Computed values

Ba3SrTe2Br4 (#6) by HSE06+D3(BJ) → V/N 38.6 Å³ per atom
BaMgAsCl (#129) by PBEsol → ε(0) 15.6
HfTiTa2Ge2 (#107) by HSE06 → calculated energy gap 0.00 eV
Cd4S2SeTe (#8) by PBEsol → calculated lowest direct band-gap energy E_dir 0.383 eV